Computed values

According to HSE06 ΔSCF on r2SCAN+rVV10 geometries, a surface Zr atom (bonded to 7 O; 1.4 Å below the adsorbate-free surface's top heavy atom) beside reacted ClF3 (split into ClF (on O and Zr) and 2 × F (on Zr)) on bare monoclinic ZrO2(-111) (coverage 0.75 per nm²) (remark: its lab check passed, but had no case like this; other products may be lower; less sure for a transition metal in a compound) has a ΔEB(Zr 3d5/2) relative to the substrate line of 0.07 eV.